Task: estimate the optB88-vdW//rev-vdW-DF2 result for the reaction Pt(CH3)2(cod)(g) + 45/2 O3(g) → Pt(s) + 10 CO2(g) + 13/2 H2(g) + 45/2 O2(g) + 5/2 H2O(g) (cod: 1,5-cyclooctadiene) (remark: this method missed its lab check, putting depositions too far uphill).
Answer: electronic reaction energy -75.50 eV, reaction free energy with each gas at 1 bar (200 °C) -88.15 eV, reaction free energy with each gas at 1 bar (300 °C) -90.63 eV and reaction free energy with each gas at 1 bar (400 °C) -93.07 eV

Q: What does r2SCAN + transition-state theory give for oxygen vacancy (V_O) in amorphous indium gallium oxide with In:Ga = 1:5 (180-atom sample no. 6) (remark: a learned potential made the glass; not checked against measurements; corrected for the glass's own relaxation)?
A: The log10 of the defect's diffusivity in cm²/s (at 200 °C, Fermi level at the conduction band minimum, with trapping at charge 0) is -21.4, the log10 of the defect's diffusivity in cm²/s (at 300 °C, Fermi level at the conduction band minimum, with trapping at charge 0) is -17.8 and the log10 of the defect's diffusivity in cm²/s (at 400 °C, Fermi level at the conduction band minimum, with trapping at charge 0) is -15.3.

Q: What does rev-vdW-DF2 give for the band of the bend of NH bonded to two Si (the 2nd highest in wavenumber of 3 such; 2 modes per cell) at the reacting site after the step N-H* + Si(nPr)Cl3 → N-Si(nPr)Cl2* + HCl on (0001) face of beta-Si₃N₄ carrying 6.0 NH₂ sites and 6.0 NH sites per nm² (1.5 nm² cell) (remark: such values missed their lab check in r2SCAN+rVV10; the product may have lower forms)?
A: The harmonic wavenumber (intensity-weighted mean) is 1170 cm-1.

Q: What does HSE06 (partly with r2SCAN force constants) + T-matrix and Boltzmann transport give for interstitial chromium in Ge (charge +1, 5 unpaired electrons, no free-carrier scattering, 1e20 defects/cm³) (remark: the same calculation in r2SCAN missed its lab check on dopants that give free carriers; leaves out scattering by the defect's spin or reorientation)?
A: The lattice thermal conductivity at 200 K is 66.8 W/(m K), the lattice thermal conductivity at 400 K is 35.5 W/(m K) and the lattice thermal conductivity at 600 K is 24.5 W/(m K).

Task: estimate the harmonic transition-state theory on r2SCAN+rVV10//rev-vdW-DF2 result for the reaction dmap* → CH3N(CH3)CH2C(CH3)O* + H* on Al-terminated Ni2Al3(10-11) (dmap: 1-dimethylamino-2-propoxide) (remark: the same calculation in rev-vdW-DF2 missed its lab check on barriers; the barrier may be too low, as DFT didn't follow the whole path).
Answer: log10 of the forward rate constant in s⁻¹ (200 °C) -2.4, log10 of the forward rate constant in s⁻¹ (300 °C) 0.4, log10 of the forward rate constant in s⁻¹ (400 °C) 2.3 and log10 of the backward rate constant in s⁻¹ (300 °C, per site at unit coverages) -1.2

Task: estimate the rev-vdW-DF2 result for an ordered monolayer of the amine C12H27N (R-NH2 → RNH2*, R = dodecyl) on bare Ir(111) substrate (remark: this kind of calculation missed its lab check).
Answer: packing density with the lowest energy per molecule (out of 3.93, 4.49 and 5.24) 3.93 molecules/nm²

Task: estimate the HSE06 result for interstitial O near the interface of amorphous Al2O3 on β-Ga2O3(-201) (4.2 Å into the β-Ga2O3 from interface 1, bonded to 2 O at charge +2, bonded to 3 Ga at charge -2) (remark: one site in one model; its depth differs with its charge; this method missed its lab check; includes rebonding).
Answer: mass-weighted displacement ΔQ between the charge states (+2/+1) 8.4 amu^½ Å

Q: What does PBEsol ΔSCF on r2SCAN+rVV10 geometries give for a surface Rh atom (bonded to 9 Rh, and to S of the adsorbate; 0.1 Å above the adsorbate-free surface's top heavy atom; one of 2 alike) beside reacted MeSH (split into CH3S (on Rh) and H (on Rh)) on adsorbate-free Rh(111) (coverage 1.01 per nm²) (remark: its lab check passed, but had no case like this; other products may be lower)?
A: The core-level Rh 3d5/2 binding energy (from the Fermi level, calibrated to one measured line) is 307.03 eV and the core-level Rh 3d5/2 binding-energy shift (relative to the substrate's own line) is -0.18 eV.

Task: estimate the HSE06 result for substitutional vanadium in diamond (C) (charge -1, spin 1, about Td symmetry, nucleus: C with 4 C at 1.54 Å, 3.56 Å from the atom with the most spin, mean of 6 alike).
Answer: isotropic ¹³C hyperfine coupling a 0.01 MHz, axial ¹³C hyperfine coupling b (A∥ = a + 2b) 0.46 MHz and net spin on the atom (in its Voronoi cell) 0.000 electrons

Task: estimate the RPBE result for Cu_1 on Mo(211) (remark: the same calculation in r2SCAN+rVV10 missed its lab check on metal adatoms).
Answer: adsorption energy from the free atom (negative if bound) -3.255 eV

Task: estimate the optB88-vdW//rev-vdW-DF2 result for adsorbed Si₃H₈ splitting into adsorbed SiH₃SiH₂ and adsorbed SiH₃ on the Si-terminated (111) facet of CoSi₂, precovered with 1.8 PF₃ nm⁻² (1.12 nm² cell) (remark: the same calculation in rev-vdW-DF2 missed its lab check on clean surfaces' barriers).
Answer: activation barrier from the adsorbed reactant 0.96 eV, energy of the transition state relative to the gas-phase reactant 0.20 eV and energy of the transition state less that on the clean surface, both relative to the gas -0.05 eV

Task: estimate the r²SCAN result for a Zn atom (bonded to 5 O; 3.35 Å from the defect) at interstitial H (charge -1; as H on metal; nearest metals Ga at 1.6 Å, Ga at 1.6 Å, Ga at 2.5 Å, Ga at 3.1 Å and Ga at 3.3 Å) in amorphous In-Ga-Zn-O (In:Ga:Zn = 1:4:1) (remark: not checked against measurements; a learned potential made the glass; usually not the lowest form at this charge; includes a lasting rearrangement of the glass; without the cell's charged background, about 0.2 eV higher per unit of positive charge; with the core hole its sign may differ).
Answer: initial-state Zn 1s binding-energy shift (relative to its element's mean in the defect-free film) -0.27 eV and initial-state Zn 1s binding-energy shift (relative to the same atom without the defect) 0.27 eV

Task: estimate the LC-ωPBE-D3(BJ)/SMD//B3LYP-D4 result for hydrolytic cleavage of the silicon–germanium bond of the SiGe model compound Si(GeH₃)(OH)₂-GeH₃ by H2O in an aqueous medium (2 further explicit waters, in pure water, associative path) (remark: this method missed its lab check; ωB97M-V's barriers for Ge and SiGe are far above those from measured etch rates).
Answer: Gibbs energy barrier at 25 °C (largest rise from the reactants or any minimum reached first) 90.9 kJ/mol and log10 of the Eyring rate per bond in s⁻¹ (25 °C, in pure water) -3.1

Q: What does r2SCAN on r2SCAN+rVV10 geometries give for a Hf atom (bonded to 4 Cl, and to O and F of the surface) of intact adsorbed HfCl4 on fluorinated wurtzite-phase ZnO(101̄0) carrying 11.9 F/nm² (coverage 0.75 per nm²) (remark: the surface is metastable, as it has a lower form; at best metastable, as a reacted form is lower; a bond of the surface opens)?
A: The Bader charge of Hf (ground state) is 2.51 e, the Bader charge of Hf (with the core hole, counting its charge) is 2.54 e and the adsorbate's gain of Bader electrons with the core hole (which overstates the charge transfer) is 0.37.

Q: What does optB88-vdW//rev-vdW-DF2 give for CH₃C(CH)NH₂ on Al/Cu-terminated θ-CuAl₂(101) (remark: the same calculation in rev-vdW-DF2 missed its lab check)?
A: The formation energy (against CH4(g), NH3(g) and H2(g)) is 2.43 eV.

Task: estimate the TASK result for V_O near the a-HfO₂/a-SiO₂ interface (2.0 Å into the amorphous HfO2 from interface 1) (remark: one site in one model; the glass itself may hold the carrier; the same calculation in HSE06 missed its lab check).
Answer: transition level above valence band of amorphous HfO2 (-1/-2) 4.46 eV

Task: estimate the GGA-PBEsol result for the band of the Hf-Si stretch of Si bonded to three Ge and Hf (mixed with the motion of the slab's own bonds; one mode per cell) at the reacting site after the step Si-H* + HfCl4 → Si-HfCl3* + HCl on hydrogen-terminated Si₀.₅Ge₀.₅(100) (2×1 reconstruction, one hydrogen atom at each end of every dimer) (1.2 nm² cell) (remark: not checked against measurements; one random arrangement of the alloy; the product may have lower forms; less sure, as it couples to atoms that were held; rough, from few k-points).
Answer: infrared intensity (per cell, summed over both in-plane directions) 24 km/mol

Q: What does LC-ωPBE-D3(BJ)/SMD//B3LYP-D4 give for the aqueous cleavage of the Si-N bond of SiF3-NHSiH3 (a cluster model of silicon nitride) by F⁻ (4 further explicit waters, etchant at 1 mol/L, associative path) (remark: this method missed its lab check; ωB97M-V's Si-N barriers are far below those from measured etch rates)?
A: The Gibbs energy barrier at 25 °C (largest rise from the reactants or any minimum reached first) is 39.3 kJ/mol and the log10 of the Eyring rate per bond in s⁻¹ (25 °C, 1 mol/L of etchant) is 5.9.

Q: What does r2SCAN+rVV10 give for the reaction O-H* + InEt2(hmds) → O-InEt2* + SiMe3(NHSiMe3) (first ligand exchange; hmds = bis(trimethylsilyl)amido) on hydroxylated bixbyite In2O3(111), with 3.4 bridging OH per nm² (1.78 nm² cell) (remark: this method missed its lab check on barriers)?
A: The activation barrier (from the adsorbed state) is 0.23 eV, the transition-state energy (relative to the separated reactants) is -1.72 eV and the reverse barrier (from the adsorbed products) is 0.13 eV.

Task: estimate the r2SCAN+rVV10 result for the reaction O-AlMe(OiPr)* + O3 → O-AlMe(OCMe2-OOOH)* (oxidant's insertion; following O-H* + AlMe2(OiPr) → O-AlMe(OiPr)* + CH4; the grafted Al is bonded to one O and one OH of the surface) on α-Al₂O₃(0001), hydroxylated, 15.3 bridging OH groups/nm² (1.37 nm² cell).
Answer: C-O distance at the transition state (a bond that the reaction forms) 3.87 Å, H-O distance at the transition state (a bond that the reaction forms) 1.51 Å, C-H distance at the transition state (a bond that the reaction breaks) 1.19 Å and lower bound on the transition state's imaginary frequency 65 cm-1

Task: estimate the RPBE//rev-vdW-DF2 result for IrF₆(ads) → IrF₅(ads) + F(ads) on Si-terminated IrSi(011), axes b < a < c, at an Cl precoverage of 7.6 nm⁻² (1.57 nm² cell) (remark: the barrier may be too high, as the path starts above the reactants' lowest state; the layer rearranges into a higher form than its reference, and a lower one may exist; the saddle is mainly another motion than the bond's breaking).
Answer: activation barrier from the adsorbed reactant 0.37 eV

Task: estimate the LC-ωPBE-D3(BJ)/SMD//B3LYP-D4 result for the reaction of HOCl with GeH(OH)(SiH₃)₂ in water to give HCl and GeH(OH)(SiH₃)(OSiH₃) (undissociated molecules at 1 mol/L in pure water, no explicit solvent) (remark: checked against only a few measurements).
Answer: Gibbs energy of reaction at 25 °C -360.2 kJ/mol

Task: estimate the r2SCAN+rVV10 result for the band of the rock of CH3 bonded to N (mixed with the antisymmetric deformation of CH3 bonded to N; the highest in wavenumber of 4 such; 5 modes per cell) at the reacting site after the step Ta(NMe2)5 → Ta(NMe2)4* + NMe2* on bare Ru(0001) (1.0 nm² cell) (remark: the product may have lower forms).
Answer: share of the named motion in the band 74 %

Task: estimate the PW6B95-D3(BJ)//ωB97X-D3(BJ) result for the product complex for the gas-phase silylation reaction RuF₅ + Si₂Cl₆ → Ru(SiCl₃)F₄ + SiCl₃F (quartet) (remark: not checked against measurements).
Answer: enthalpy at 298 K relative to the separated reactants -311.5 kJ/mol

Task: estimate the G0W0@ωB97X-D3(BJ)//ωB97X-D3(BJ) result for gaseous In(NH2)(NHtBu)2 (name: amidobis(tert-butylamido)indium) (remark: not checked against measurements).
Answer: binding energy of occupied level 14 (counted from the highest, with levels of like energy grouped) 15.4 eV, binding energy of occupied level 15 (counted from the highest, with levels of like energy grouped) 15.5 eV, binding energy of occupied level 16 (counted from the highest, with levels of like energy grouped) 15.9 eV, binding energy of occupied level 17 (counted from the highest, with levels of like energy grouped) 18.1 eV, binding energy of occupied level 18 (counted from the highest, with levels of like energy grouped) 22.2 eV and binding energy of occupied level 19 (counted from the highest, with levels of like energy grouped) 23.0 eV

Task: estimate the r²SCAN result for vanadium (V, which isn't a vacancy) on B's site in BN (F-43m) (net spin 1 μB at charge +1 and 2 μB at charge 0) (remark: such energies were too low in their lab check).
Answer: vertical emission energy if radiative (electron capture at charge +1) 2.92 eV, vertical photoionization energy (electron release from charge 0) 3.91 eV, vertical emission energy if radiative (hole capture at charge 0) 1.09 eV and vertical photoionization energy (hole release from charge +1) 2.08 eV

Q: What does LDA give for Mn-doped wurtzite ZnO with Mn on 8.33% of cation sites (stress-free, one quasi-random Zn44Mn4O48 cell, lowest unconstrained path found for polarization reversal in 48 formula units) (remark: not checked against measurements; a structure has almost no gap, so the k-mesh may be too coarse)?
A: The switching barrier is 65.0 meV per formula unit.

Task: estimate the r²SCAN result for an O atom (bonded to 1 In, 1 Ga and 2 Zn; to 1 In, 1 Ga and 1 Zn without the defect; 2.58 Å from the defect) at an O vacancy holding one H (charge -1; as H on metal; the missing O was bonded to 1 Ga and 2 Zn; nearest metals Zn at 1.6 Å, Ga at 1.7 Å, Zn at 2.1 Å, Zn at 3.2 Å and Ga at 3.3 Å) in amorphous In-Ga-Zn-O (In:Ga:Zn = 1:1:2) (remark: such values missed their lab check; a learned potential made the glass; it may ionize in a larger cell; metals trap two of the electrons, and in HSE06 such forms are almost never as stable as charge +1; the sign means little, as η is near 1).
Answer: quadrupole coupling C_Q of ¹⁷O -3.15 MHz and field-gradient asymmetry η 0.94

Q: What does ωB97M-V/SMD//B3LYP-D4 give for the reaction intermediate of HF attack, with H₃O⁺, on the Al-O bond of the Al₂O₃ model cluster AlCl₂(H₂O)-OAl(OH)₂(H₂O) in water (3 further explicit waters, etchant at 1 mol/L, its parts already together, a path on which the metal first binds the new group; at this point: with the bond whole and a new group other than water on the metal)?
A: The Al-O Wiberg bond order (bond to the leaving group) is 0.40, the intrinsic atomic orbital charge on the central Al is 1.24 e, the intrinsic atomic orbital charge on the leaving O is -0.87 e and the Al-F Wiberg bond order (new bond) is 0.41.

Task: estimate the r2SCAN+rVV10 result for the band of the Hf-O stretch of OH bonded to Hf (the higher in wavenumber of 2 such; one mode per cell) at the reacting site before the step Hf-O-H* + SiMe3(NMe2) → Hf-O-SiMe3* + HNMe2 (earlier: HfCl4 binds at O-H and loses Cl as HCl, then H2O replaces the grafted group's Cl with OH, releasing HCl (three times)) on α-cristobalite SiO2(101) with 4.9 single silanols per nm² (1.6 nm² cell) (remark: not checked against measurements; less sure, as it couples to atoms that were held).
Answer: infrared intensity (per cell, field normal to the surface) 76 km/mol

Task: estimate the r2SCAN with HSE06 band edges result for Fe on Ta's site in B-Ta2O5 (C2/c) (remark: less sure for a partly filled d or f shell; the host's gap is unsure; this method missed its lab check).
Answer: transition level above valence band (+1/0) 0.91 eV, transition level below conduction band (+1/0) 3.83 eV, transition level above valence band (-2/-3) 3.83 eV and transition level below conduction band (-2/-3) 0.91 eV

Q: What does rev-vdW-DF2 give for an ordered monolayer of the phosphonic acid C11H25O3P (R-PO(OH)2 → RPO3H* + ½ H2, R = undecyl) on clean RuAl(110) surface (3.99 molecules per nm², 1 per cell) (remark: r2SCAN+rVV10's magnetism here may be an artefact)?
A: The number of gauche bonds in the tails is 0 per cell, the mean number of bonds to the surface is 2 per molecule, the bond length from the molecule's O to the surface's Al is 1.89 Å and the bond length from the molecule's O to the surface's Ru is 2.22 Å.